Computed values

Q: What does r2SCAN+rVV10 on r2SCAN geometries give for cleavage through a sheet of Mn on Mo sites in the (100) plane of Mo (space group Im-3m) (2.52 Mn per nm² or 1 per 4 primitive cells of the plane, neutral cell, cut between atomic planes 1.58 Å apart) (remark: the same calculation in r2SCAN missed its lab check; r2SCAN probably overstates the clean faces' magnetism)?
A: The change in the relaxed work of separation per Mn atom (its segregation energy from the crystal to the new surface, negative if it embrittles) is -1.33 eV and the relative change in the relaxed work of separation (from the pure crystal's) is -7.2 %.